LDA run on WO3 (P-421m), neutral W vacancy, 32-atom cell, W-rich (remark: doubtful: it includes the strain energy of another functional's geometry) finished: formation energy E_f = 13.8 eV
PET-OMAD-S (machine-learned potential) run on CuSnBiTe₃ (P2₁/m) finished: formation energy = -0.1 eV per atom
HISS run on Rb₂CaBr₄(001) surface (C2/m), film 8.1 angstroms in thickness finished: calculated minimum direct band gap = 5.534 eV
SevenNet-0 (machine-learned potential) run on La5NS4 (R-3m) finished: lowest zone-center optical phonon frequency (negative if imaginary) = -99.73 cm⁻¹
PBEsol run on Ti₄Fe₂As₃(010) surface (Amm2), film 11.1 angstroms in thickness finished: WF = 4.0 eV
HSE06 run on Sc6P2As3Sb (C2/m) finished: cell volume per atom = 21 Å^3/atom
HSE06 run on Ti₂W₂AlC₃ (P6₃mc), Ti-site Ta (Ta_Ti) (6-fold site), dopant: Ta, 25% finished: near-Fermi-level density of states (DOS, window half-width ≈ 0.4 eV) = 0.263 states/eV per atom
PBEsol run on wolframite-type InVO4 (P2/c), Ni substituting for In, 1 in 4 (remark: doubtful) finished: energy of substitution = 3.2 eV
r2SCAN+rVV10 run on strontium disulfide(010) surface (C2/c), film 9.0 angstroms in thickness finished: E_surf = 0.9 J m⁻²
PBEsol run on V₂CoNiSi₂ (P-4m2), neutral antisite Co on the Si sublattice (Co_Si), cell size N_atoms = 24 finished: near-Fermi-level density of states (DOS, window half-width ≈ 0.4 eV) = 0.423 states/eV per atom, spin polarization near EF = -26.90 %
PBEsol run on CeIr₂Ge₂(100) surface (P4/nmm), film 4.2 angstroms in thickness finished: maximum atom-resolved spin moment = 0.000 Bohr magnetons
SCAN run on KLaTi₂O₆ (P4/mmm) finished: calculated maximum bandgap in the neighbourhood of the Fermi energy = 2.237 eV, calculated highest occupied to lowest unoccupied eigenvalue gap = 2.237 eV
r²SCAN run on Mn₂CoGe (F-43m), Co-site Au (Au_Co), 1 out of 8 (remark: doubtful: the cells may be in different spin or electronic states, so their differences needn't come from the stated change) finished: energy of substitution = -0.2 eV
PBEsol run on BaIn₂Te₄ (Cccm), Te-site Sb (Sb_Te) (site 1 of 2), 1 out of 16 (remark: doubtful) finished: calculated maximum bandgap in the neighbourhood of the Fermi energy = 0.356 eV
TM run on NbO (Pm-3m), Ce substituting for Nb, 1 in 12 finished: near-Fermi-level density of states (DOS, window half-width ≈ 0.4 eV) = 0.486 states/eV per atom
HSE06 run on Zr₅NO₂ (C2/c) (remark: doubtful: it includes the strain energy of another functional's geometry) finished: formation energy = -1.9 eV per atom
r2SCAN+SOC run on Mo2Si3C5 (Imm2), (010) surface, 15.3 Å film finished: near-Fermi-level density of states (DOS, window half-width ≈ 0.2 eV) = 0.482 states/eV per atom
HSE06 run on V₂GeO₆(100) surface (C2/m), film 6.9 angstroms in thickness (remark: doubtful: it includes the strain energy of another functional's geometry) finished: E_surf = 0.6 J m⁻²
HSE12s run on RhZn2Ga (P63/mmc), (0001) surface, 4.0 Å film (remark: doubtful) finished: WF = 3.9 eV
SCAN+rVV10 run on antiperovskite Ba₃SnO, Sn-site Ge (Ge_Sn), 1 out of 7 finished: calculated highest occupied to lowest unoccupied eigenvalue gap = 0.000 eV
optB88-vdW run on body-centered cubic tantalum finished: bulk modulus B0 = 197 GPa; vs measured: bulk modulus 196.3 GPa (bcc, polycrystal, 298 K)
RS-DDH run on Cd₅S₄Se (I-4), neutral S monovacancy (V_S), cell size N_atoms = 30 finished: calculated maximum bandgap in the neighbourhood of the Fermi energy = 2.683 eV, calculated highest occupied to lowest unoccupied eigenvalue gap = 2.683 eV
r²SCAN run on ZrNi₂Si₂(100) surface (I4/mmm), film 7.5 angstroms in thickness finished: average distance from each atom to its closest neighbor = 2.339 Å, z_max − z_min of the slab's atomic positions = 6.009 Å, shortest interatomic distance = 2.216 Å
r²SCAN run on Pd₅Au(010) surface (Cmmm), film 11.7 angstroms in thickness finished: near-Fermi-level density of states (DOS, window half-width ≈ 0.2 eV) = 1.577 states/eV per atom